{"formula": "CuInSeS", "sg": "Pm", "case": "2 + 2 superlattice", "xc": "PBEsol", "shear modulus (Hill average) [GPa]": 24.29, "Young's modulus (Hill average) [GPa]": 65.25, "Poisson's ratio (Hill average)": 0.343, "longitudinal speed of sound in a polycrystal [km/s]": 4.350, "transverse speed of sound in a polycrystal [km/s]": 2.126, "elastic Debye temperature [K]": 252.4}
{"formula": "Co4Fe2AlGa", "sg": "Pmmn", "case": "2 + 2 superlattice", "xc": "PBEsol", "shear modulus (Hill average) [GPa]": 103.7, "Young's modulus (Hill average) [GPa]": 267.6, "Poisson's ratio (Hill average)": 0.290, "longitudinal speed of sound in a polycrystal [km/s]": 6.520, "transverse speed of sound in a polycrystal [km/s]": 3.543, "elastic Debye temperature [K]": 526.6}
{"formula": "Ta₄Al₃Si₃", "sg": "P2/c", "case": "2 + 2 superlattice", "xc": "PET-OMat-S (machine-learned potential)", "shear modulus (Hill average) [GPa]": 86.01, "Young's modulus (Hill average) [GPa]": 217.1, "Poisson's ratio (Hill average)": 0.262, "longitudinal speed of sound in a polycrystal [km/s]": 5.348, "transverse speed of sound in a polycrystal [km/s]": 3.038, "elastic Debye temperature [K]": 400.4}
{"formula": "Ba2CaMgPb2", "sg": "Pmc21", "case": "1 + 1 superlattice", "xc": "PET-OMAD-S (machine-learned potential)", "shear modulus (Hill average) [GPa]": 18.23, "Young's modulus (Hill average) [GPa]": 44.16, "highest zone-centre vibration of the computed cell [cm⁻¹]": 177.4, "Poisson's ratio (Hill average)": 0.211, "longitudinal speed of sound in a polycrystal [km/s]": 2.890, "transverse speed of sound in a polycrystal [km/s]": 1.749}